{"compound": "Nb₆Mo₅Ge(001)", "space_group": "Immm", "system": "d_slab = 6.8 Å", "method": "DFT-HSE06", "theoretical E_g [eV]": 0.00}
{"compound": "Mn₂Cr₃AlS₈", "space_group": "R-3m", "method": "DFT-PBEsol", "highest spin moment of any atom [μB]": 3.898}
{"compound": "Sc₂InN₃(100)", "space_group": "P4/nmm", "system": "d_slab = 9.6 Å", "method": "DFT-PBEsol", "vacuum work function [eV]": 3.67}
{"compound": "LaYCu₂O₄(11-20)", "space_group": "P-3m1", "system": "d_slab = 7.3 Å", "method": "DFT-HSE06", "mean nearest-neighbour distance [angstrom]": 1.908, "film thickness t from the outermost nuclear positions [angstrom]": 5.521, "shortest interatomic distance [angstrom]": 1.794}
{"compound": "Ba4AgIn", "space_group": "P4/mmm", "method": "r²SCAN+SOC", "density of states N(E) averaged over approximately E_F ± 0.4 eV [states/eV per atom]": 1.001}
{"compound": "chalcopyrite CdSnP₂", "space_group": "I-42d", "system": "substitutional Au impurity at the Sn site (AuSn), 1 of 8 replaced", "method": "r²SCAN+rVV10", "theoretical largest energy gap near the Fermi level [eV]": 0.492, "theoretical highest occupied to lowest unoccupied eigenvalue gap [eV]": 0.000, "measured": "undoped CdSnP2 (I-42d): band gap 1.14 eV"}
{"compound": "Ni₆Zn₂Ge", "system": "(10-10)-oriented slab, ~12 Å thick, indexed on the ordered crystal's axes, outermost Ni replaced by Au", "method": "DFT-r2SCAN", "density of states N(E) averaged over approximately E_F ± 0.2 eV [states/eV per atom]": 0.644}
{"compound": "Na₃Cu₂SbO₆", "space_group": "C2/m", "system": "substitutional Bi impurity at the Cu site (BiCu), 1 of 6 replaced", "method": "HSE12s", "remark": "not the ground state; doubtful", "theoretical largest energy gap near the Fermi level [eV]": 2.625}